Computed values

HSE06 ΔSCF on r²SCAN+rVV10 geometries gives a surface Hf atom (bonded to 4 O, and to 5 C of the adsorbate; 0.7 Å below the adsorbate-free surface's top heavy atom) beside intact adsorbed Ru(EtCp)2 on bare (001) surface of monoclinic HfO2 (coverage 0.95 per nm²) (remark: its lab check passed, but had no case like this; the surface is metastable, as it has a lower form; partly dissociated, with a bond stretched by over 18%; a bond of the surface opens; less sure for a transition metal in a compound) a core-level Hf 4f7/2 binding-energy shift (relative to the substrate's own line) of -0.28 eV.